| Crystal | Case | Theory | Remark | EA [eV] |
|---|---|---|---|---|
| In1 Te1 | freestanding sheet | r²SCAN+rVV10 | - | 3.74 |
| Bi1 Sb1 Te3 | freestanding sheet, biaxial in-plane strain ε = +1.6% | PBEsol+D3(BJ) | - | 4.44 |
| Ge1 Se1 | freestanding sheet, biaxial in-plane strain ε = +0.5% | DFT-PBE | doubtful | 3.30 |
| Cr1 Ge1 Te3 | freestanding sheet, biaxial in-plane strain ε = +2.4% | DFT-PBE | - | 4.60 |
| Cd1 Se2 Sn1 | freestanding sheet | rSCAN | doubtful | 4.02 |
| As4 S3 Se3 | freestanding sheet | HSE06@PBE | doubtful | 3.38 |
| TaReSe4 | sheet | DFT-PBE | - | 4.09 |
| Mo1 Te4 W1 | freestanding sheet | DFT-PBE | - | 3.59 |
| Bi1 S3 Sb1 | freestanding sheet | DFT-PBE | doubtful | 5.35 |
| CuAlTe2 | sheet, +6% uniaxial strain in its plane, at right angles to a shortest lattice vector, other dimensions held | HSEsol | - | 3.78 |
| InGaS2 | sheet, on the lattice of InGaSe2 | DFT-PBE | - | 4.95 |
| GeSb2SeTe3 | sheet, -1% uniaxial strain along a shortest lattice vector | r²SCAN+rVV10 | doubtful | 5.24 |
| Br2 Mn1 | freestanding sheet | hybrid DFT (HSE06) | - | 3.15 |
| C | freestanding sheet, in-plane uniaxial ε = +1.5%, ⊥ shortest lattice translation | DFT-PBEsol | - | 4.36 |
| Be1 C1 Se1 Si1 | freestanding sheet | RPBE+D3+SOC | doubtful | 4.17 |
| SnTe | sheet, +1.5% uniaxial strain in its plane, at right angles to a shortest lattice vector, other dimensions held | DFT-PBEsol | doubtful: the k-points may have missed a band edge, or a crossing of bands | 3.51 |